Simulation summary

In2AlN3 in P3m1, +2% biaxial strain in (0001), no Poisson relaxation; AM05; m_e*: 0.06 m0